HSE06 run on Re4O9Cl8 (P-1) finished: calculated least direct gap = 1.65 eV, calculated band gap with spin-orbit coupling = 1.60 eV, calculated least direct gap with spin-orbit coupling = 1.61 eV
r2SCAN run on RuO2 (P42/mnm) finished: quadrupole coupling size (O) = 2.81 MHz, highest NQR line (O) = 0.821 MHz
r2SCAN run on tetragonal CaMg5Y2 (I4/mmm) finished: largest spin moment within a sphere = 0.19 μB
r2SCAN run on orthorhombic GaNi2Tb6 (Immm) finished: volume = 24.6 Å³/atom
HSE06 run on tetragonal Br5Cs2FPa (I4mm) finished: sizes of the largest moments within atomic spheres (Pa) = 0.76 μB
HSE06 run on CsSrPuCl6 (P-31c) finished: calculated band gap = 3.72 eV
r²SCAN+rVV10 run on monoclinic Bi2Na3PuTe6 (C2/m) finished: formation energy = -0.88 eV/atom
r2SCAN run on KCN (Cc) finished: energy above hull = 123 meV/atom, cohesive energy = 4.79 eV/atom, density = 1.60 g/cm³; vs expt.: KCN (Fm-3m): density 1520 kg/m³ (289 K)
r²SCAN+rVV10 run on monoclinic C18H14N4OS (P2_1) finished: distance to the next valence band = 0.00 eV
r²SCAN+rVV10 run on monoclinic NpS4Tl5 (C2/m) finished: volume = 28.8 Å³/atom
r²SCAN+rVV10 run on monoclinic C4H8BF4LiO (P2_1/c) finished: mean Bader charge (Li) = 0.91 e, mean Bader charge (H) = 0.03 e, mean Bader charge (B) = 2.52 e, mean Bader charge (C) = 0.22 e, mean Bader charge (O) = -1.15 e, mean Bader charge (F) = -0.87 e
r²SCAN+rVV10 shifted to the HSE06 gap run on orthorhombic CoCs2S4Ti (Fddd) finished: onset of direct absorption at 1 per μm = 3.40 eV, calculated onset above band gap = 0.17 eV, onset of direct absorption at 10 per μm = 3.60 eV, direct absorption at 589 nm = 0.00 per μm, efficiency of an ideal solar cell 0.5 μm thick by direct absorption = 2.0 %
r²SCAN+rVV10 shifted to the HSE06 gap run on tetragonal Br5Cs2ITh (I4mm) finished: refractive index at long wavelengths = 1.85, electronic permittivity = 3.41, refractive index at 589 nm = 1.89, birefringence at long wavelengths = 0.020, birefringence at 589 nm = 0.026, Abbe number = 26
r2SCAN run on orthorhombic AgAuC2Zr4 (Amm2) finished: field gradient Vzz (Ag) = 7.13 ×10²¹ V/m², field gradient's asymmetry (Ag) = 0.60
r2SCAN run on hexagonal RuSn2Y6 (P-62m) finished: plasma frequency = 1.58 eV, rms Fermi velocity = 2.44 ×10⁵ m/s, resistivity times mean free path = 54.7 ×10⁻¹⁶ Ω m², lowest plasma frequency = 1.31 eV, highest plasma frequency = 2.00 eV, resistivity times mean free path along best axis = 35.3 ×10⁻¹⁶ Ω m²
r2SCAN run on hexagonal FeZn2Zr6 (P-62m) finished: unscreened plasma energy of free electrons = 3.02 eV, least unscreened plasma energy over polarisations = 2.31 eV, lowest plasmon = 16.23 eV, sunlight absorbed by an opaque piece = 39 %, daylight through a 10 nm film = 22 %, width of hyperbolic range = 0.00 eV